Computed values

Q: What does rev-vdW-DF2//PBE0-D3(BJ) give for the gas-phase reaction Al(N(CH3)2)2(MeCp) → Al(cyclo[C(CH2)CHCHCHCH])(N(CH3)2) + HN(CH3)2 (remark: not checked against measurements)?
A: The molar enthalpy of reaction at 298 K is 205.7 kJ mol⁻¹.